Simulation summary

Compound & Space group & Functional & MAE/V [MJ/m³] & E_MCA [meV per magnetic atom] & μ₀H_a [T] & Dimensionless magnetic hardness (κ) & Theoretical limit of the magnetic energy product (BH)_max [kJ/m³] \\
\hline
Ni₄PdPt & C2/m, monoclinic & r2SCAN + SOC & 1.77 & 0.20 & 7.0 & 2.34 & 81 \\